Computed values

monoclinic Ag<sub>4</sub>SiCO<sub>6</sub> [No. 6]; SevenNet-0 (machine-learned potential) (remark: doubtful: the cell and its end members may not have kept one structure); Ag<sub>2</sub>CO<sub>3</sub>–Ag<sub>2</sub>SiO<sub>3</sub> mixing energy (P21/m endmembers as reference) 8.119 meV atom⁻¹